| crystal | space group | system | functional | remark | result |
|---|---|---|---|---|---|
| Ta_2 cluster on the clean GaN(10-10) surface | - | minimum-energy configuration found, non-reacted with the surface | PBEsol | the same calculation in r2SCAN+rVV10 missed its lab check; the intact adatom is only metastable; rests on an intact structure that is metastable against reacting with the surface | Eb = [n E_adatom/slab − E_cluster/slab − (n − 1) E_slab]/n -0.22 eV; energy to remove one atom from the cluster as an isolated adatom -0.44 eV |
| reaction CO* → C* + O* on Si-terminated tetragonal WSi2(112) precovered with 14.5 Si per nm² | - | surface cell area 1.24 nm² | rev-vdW-DF2 | this method missed its lab check on clean surfaces' barriers; the surface itself rearranges; the search may have missed a lower arrangement of the layer | Ea from the adsorbed reactant 0.32 eV; transition-state energy relative to the gas-phase reactant -0.82 eV; transition-state energy relative to that on the clean surface, both referenced to the gas phase -0.85 eV |
| hydroxyl-covered monoclinic HfO2(-111) with OH densities of 2.3 nm⁻² (terminal) and 2.3 nm⁻² (bridging) | - | F atom (bonded to C) of intact adsorbed CF2, at a coverage of 0.76/nm² | HSE06 ΔSCF on r2SCAN+rVV10 geometries | its lab check passed, but had no case like this; at best metastable, as a reacted form is lower; a bond of the surface opens | BE(F 1s) relative to E_vac of the surface prior to adsorption (single-line experimental calibration) 691.23 eV |
| MoSi2 (molybdenum disilicide) | I4/mmm, tetragonal | interstitial chlorine diffusion, kick-out path (Cl onto the Si site, Si ejected), highest saddle for diffusion in 3D, Cl bonded to 4 Si and 2 Mo, with off-lattice host Si | r²SCAN | - | shortest chlorine-silicon distance 2.12 Å; shortest chlorine-molybdenum distance 2.46 Å; Cl–vacancy distance (vacancy on the nearest ideal Si site) 1.40 Å; Cl hop length 1.80 Å |
| the reaction Ru(cymene)(tmm)* + O* → Ru(cyclo[C(C(CH3)2)CHCHC(CH3)CHCH])(tmm)* + OH* on Ru(0001) precovered with 5.0 O per nm² | - | 1.59 nm² cell, cymene: p-cymene, tmm: trimethylenemethane | harmonic transition-state theory on RPBE//rev-vdW-DF2 | may be too fast, as any rise to the separated fragments isn't counted | lg(kf/s⁻¹) at 200 °C, site-normalised, unit coverages 13.0; lg(kf/s⁻¹) at 300 °C, site-normalised, unit coverages 13.1; lg(kf/s⁻¹) at 400 °C, site-normalised, unit coverages 13.1 |
| near-interfacial C atom occupying one Si site in a stack of SiO2 on the polar planes of 4H-SiC | - | d = 1.4 Å into 4H-SiC, interface 2: SiO2/C-face 4H-SiC(000-1) | r²SCAN | one site in one model; shallow levels aren't counted; includes a wider rearrangement of the stack | stable charge state q at EF = EV (4H-SiC) 2 e; q(EF = EC), 4H-SiC 0.00 e |
| unmodified gold (111) | - | ordered monolayer of the carboxylic acid C11H5F17O2 (R-COOH → RCOO* + ½ H2, R = 1H,1H,2H,2H-perfluorodecyl) | BEEF-vdW on rev-vdW-DF2 geometries | this kind of calculation missed its lab check; without the herringbone reconstruction | surface coverage that minimizes the energy per molecule (out of 2.29, 2.75 and 3.43) 3.43 molecules/nm² |
| gaseous GaCl2(NiPr2)⁺ | - | doublet, cation of: dichloro(diisopropylamido)gallium | ωB97X-D3(BJ) | the ion is at best metastable | centre-to-ligand Ga–Cl distance 2.083 Å; R_Ga–N 1.940 Å; Cl–Ga–Cl angle 131 deg; Cl-Ga-N bond angle 114 deg |
| phosphosilicate glass (P/Si molar ratio 0.125, simulated as Si32P4O74) | - | reaction P-O + HBr → P-Br + H-O of one molecule with one P-O bond, for one 1.6 Å P–O bond chosen for its low-energy transition state, attacked P coordinated by 4 O, leaving O by 2 P, P–O–P angle 133° | PBE0-D3(BJ) on r2SCAN+rVV10 geometries | the glass is a bond-switching model | calculated band gap Eg at Γ of the pristine host (no molecule present) 7.79 eV; calculated Γ-point band gap of the supercell in the pre-reaction complex 6.32 eV; calculated product-state energy gap of the cell at the Gamma point 7.18 eV |
| TiB2 (titanium diboride) | P6/mmm, hexagonal | iridium-for-boron substitution | r²SCAN | - | Bader charge on Ir -1.78 e; local magnetic moment on Ir 0 μ_B; defect relaxation volume 18.5 Å³; shortest iridium-boron distance 1.97 Å; shortest iridium-titanium distance 2.49 Å |
| the reaction MoO(acac)* → Mo(acac)* + O* on Mo(321) | - | acac: acetylacetonate | optB88-vdW//rev-vdW-DF2 | the same calculation in rev-vdW-DF2 missed its lab check | Ea from the adsorbed reactant 0.88 eV |
| a shorted capacitor of monoclinic (P21/c) ZrO2 (001) between RuAl(110) electrodes | - | 8 cation planes thick, clamped to the polar phase's lattice, twofold axis a along the polar phase's long axis, CsCl-type RuAl strained to fit the film, abrupt single-domain model | PBEsol with a finer k-mesh on r2SCAN+rVV10 geometries | not checked against measurements | energy difference ΔE with respect to the equivalent polar-film capacitor -45 meV per formula unit |
| single F atom inserted into amorphous W64B20N16 | - | one simulation cell, energetically preferred site, three W atoms at 2.08, 2.18 and 2.30 Å, ZPE neglected | RPBE on rescaled r2SCAN geometries | not checked against measurements; a most stable site has a host atom moved to another place, and a lower one may have been missed; a learned potential made the glass | ΔE_sol per atom from F2(g) at the lowest-energy site -1.38 eV |
| 4H-silicon carbide | - | silver-for-silicon substitution, 4H polytype, charge -2, spin 1/2, on the hexagonal site of Si, about C1 symmetry, nucleus: Si with 4 C at 1.81 to 1.90 Å, 1.81 Å from the atom with the most spin, mean of 2 alike | DD-PBE0 on HSE06 geometries | - | spin density integrated over the atom's Voronoi cell 0.003 electrons |
| zinc-blende gallium(III) phosphide | - | interstitial gallium, μ_tot(q = +3) = 0 μB, μ_tot(q = +2) = 1 μB | HISS + one-dimensional multiphonon theory with HSE06 coupling | other routes probably dominate; such values missed their lab check badly, and real capture can be far faster | direct MPE hole capture cross section at 300 K (initial charge +2) 3.8e-23 cm² |
| reaction Ir(EtCp)(CO)2* → Ir(CO)2* + (EtCp)* on Ir(111) | - | - | optB88-vdW//rev-vdW-DF2 | the same calculation in rev-vdW-DF2 missed its lab check; an adsorbate's ring lies on the surface, and has nearly left its metal | Ea from the adsorbed reactant 0.43 eV |
| zinc-blende ZnS(110) surface with one H2S for every top-layer Zn, a third of them dissociated into SH and H | - | Si atom (in Cl5Si2; bonded to 3 Cl and Si) of the adsorbed product of the step S-H* + Si2Cl6 → S-Si(SiCl3)Cl2* + HCl (SiCl3 = trichlorosilyl), at a coverage of 0.82/nm² | r2SCAN ΔSCF on r2SCAN+rVV10 geometries | its lab check passed, but had no case like this; the surface is metastable, as it has a lower form; the product may have lower forms | BE(Si 2p3/2) relative to E_vac of the surface prior to adsorption (single-line experimental calibration) 107.74 eV |
| extra Mo atom in amorphous sp²-bonded BN | - | cell average, taking the minimum-energy configuration from each cell | r2SCAN+rVV10 on r2SCAN geometries | not checked against measurements; the glass is a bond-switching model | (2+/1+) level relative to the valence band maximum 0.72 eV; (1+/0) level relative to the valence band maximum 1.42 eV |
| Cu (copper) | Fm-3m, cubic | Pt impurity on the (111) surface, referenced to platinum replacing a surface-layer copper atom in the middle of the terrace, one solute per 7.6 Å of step, on unreconstructed vicinal (332) with terraces of width 11.7 Å and close-packed B steps exposing triangular microfacets | r2SCAN+rVV10 on rescaled PBEsol geometries | not checked against measurements | relative energy of the solute on a step-edge Cu lattice site 0.25 eV; substitutional site energy at a surface-layer Cu position at the step bottom -0.03 eV; site energy of the solute adsorbed at the step, with a bulk reservoir for the extra copper atom 0.95 eV; relative energy of the adatom-on-terrace configuration (additional Cu atom taken at the bulk energy per atom) 1.99 eV |
| zinc- and silicon-codoped wurtzite Al0.67Sc0.33N, with 4.17% and 4.17% of cation sites occupied, respectively | - | 0 GPa, one Al28Sc16Si2Zn2N48 quasirandom supercell, lowest of the unconstrained ferroelectric switching paths found, 48 formula units | PBEsol | not checked against measurements | ferroelectric switching barrier 64.4 meV per formula unit |
| reactant complex of the gas-phase oxidative addition Rh(C2H4)Cp + HF → RhH(C2H4)CpF | - | spin multiplicity 1 | PBE0-D3(BJ)//ωB97X-D3(BJ) | not checked against measurements | ΔH_298 with respect to the isolated reactants -23.0 kJ/mol |
| Rh(111) (clean surface) | - | Cl atom (bonded to Mo, and to Rh of the surface; one of 2 alike) of intact adsorbed MoCl5, at a coverage of 1.01/nm² | RPBE ΔSCF on r2SCAN+rVV10 geometries | not checked against measurements; includes a rearrangement of the slab | BE(Cl 2p3/2) + Φ(adsorbate-free surface) − BE(Cl 2p3/2, Cl bonded to H in HCl gas) -3.96 eV |
| α-Ga2O3 (R-3c) with Ge on 3.12% of the Ga sites (1.3×10²¹ cm⁻³) | - | periodic array of neutral dopants, at the undoped r2SCAN lattice, no spin-orbit coupling | HSE06 on r2SCAN geometries | not checked against measurements | Fermi-surface band velocity as a fraction of the undoped band's, corrected for folding by the dopant superlattice 1.02; fraction of spectral weight remaining in the unfolded band at the Fermi surface (FS) 95 %; Ge contribution to the band at the Fermi level 5.4 %; projected weight of the undoped band on the atom to be replaced, at the Fermi surface 1.6 % |
| polar orthorhombic (Pca21) Hf0.5Zr0.5O2 with Ga on 6.25% of the cation sites and P on 6.25% of the cation sites | - | stress-free, one quasi-random Hf14Zr14Ga2P2O64 cell, single domain, axis 1 the long one and 3 along the polarization as counted from fluorite | PBEsol | not checked against measurements; functionals disagree widely | e33 piezoelectric coefficient -0.58 C m⁻² |
| NiSi2 | Fm-3m | interstitial He, under 1 bar of He, if no compound forms | RPBE on rescaled r2SCAN geometries | not checked against measurements | log₁₀ solubility of He (He/host atomic ratio) at 100 °C -31.8; log₁₀ solubility of He (He/host atomic ratio) at 400 °C -20.8; log₁₀ solubility of He (He/host atomic ratio) at 800 °C -15.6 |
| gaseous AuCl | - | name: gold monochloride | binary-encounter-Bethe (BEB) theory on G0W0 levels//ωB97X-D3(BJ) | not checked against measurements | total ionisation cross section σ_ion for 12 eV electrons 0.501 Å²; total ionisation cross section σ_ion for 15 eV electrons 2.03 Å²; total ionisation cross section σ_ion for 20 eV electrons 4.48 Å²; total ionisation cross section σ_ion for 30 eV electrons 7.52 Å²; total ionisation cross section σ_ion for 50 eV electrons 9.83 Å²; total ionisation cross section σ_ion for 70 eV electrons 10.3 Å² |
| LaF3 (0001) surface | - | ligand transfer F* + SiF2Cl2 → Cl* + SiF3Cl, which hands Cl to a top La atom (originally bonded to 9 F), 1.33 nm² surface cell | r2SCAN+rVV10 | other bonds change too | Cl-La distance of the newly formed bond in the product 2.92 Å |
| a bilayer of GaSe-type Ga2SSe (S-Ga-Ga-Se from the bottom) on GaS in AbbA CaaC stacking | - | sites lettered from the bottom, anions in capitals, strained to a common lattice | HSE06 on r2SCAN+rVV10 geometries | not checked against measurements | VBM energy at 0.14 of the way from Γ to K, with the vacuum level above the slab set to zero -6.217 eV; layer-projected weight of the valence band maximum (VBM) on layer 1 from the bottom 51 %; layer-projected weight of the valence band maximum (VBM) on layer 2 from the bottom 49 %; CBM at M vs. vacuum (top surface) -3.419 eV; layer-resolved CBM weight (layer 1, numbered bottom to top) 79 %; layer-resolved CBM weight (layer 2, numbered bottom to top) 21 % |
| atomic N adsorbed on hydroxylated monoclinic ZrO2(-111), with 2.3 terminal OH, 2.3 bridging OH and 2.3 H2O per nm² | - | coverage 0.75 per nm² | r2SCAN+rVV10 | at best metastable, as a reacted form is lower in r2SCAN+rVV10; a bond of the surface opens | adsorbate net charge from Bader analysis -0.55 e; vacuum level shift upon adsorption -0.05 eV; adsorbate magnetic moment, Hirshfeld spin analysis, magnitude 0.57 μ_B |
| GeF3-NH2 + H3O⁺ acid hydrolysis reaction (aq, Ge–N cleavage, cluster model of oxidized Ge nitride surface) | - | associative pathway, 3 additional explicit waters, etchant concentration 1 mol/L | r2SCAN-D4/SMD//B3LYP-D4 | this method missed its lab check | Δ‡G at 25 °C (greatest increase from the reactants or any preceding local minimum) 100.6 kJ/mol; log10 of the Eyring rate constant per bond (s⁻¹) at 25 °C and 1 M etchant -4.8 |
| gaseous NbCl5(NCMe) | - | name: (acetonitrile)pentachloroniobium | G0W0@ωB97X-D3(BJ)//ωB97X-D3(BJ) | not checked against measurements | BE of occupied level 13 (levels counted from the highest, degeneracies grouped) 24.1 eV; BE of occupied level 14 (levels counted from the highest, degeneracies grouped) 24.6 eV; BE of occupied level 15 (levels counted from the highest, degeneracies grouped) 25.6 eV; BE of occupied level 16 (levels counted from the highest, degeneracies grouped) 30.4 eV |
| rearranged amorphous Al2O3 with OH, then modified by replacing OH with F (3.6 per nm²) | - | recoil ejection of AlF from the surface, kick along the outward normal to the entire AlF group with the ligands it shares with neighbours, 4 Al–O and 1 F–Al surface bonds, Al 2.39 Å beneath the top atom, cell area 1.11 nm², 0 K | r2SCAN molecular dynamics | not checked against measurements; a learned potential made the glass | outward E_kin of AlF after escape (estimate for 28.56 eV recoil) 3.48 eV; outward E_kin of AlF after escape (estimate for 30.56 eV recoil) 7.18 eV |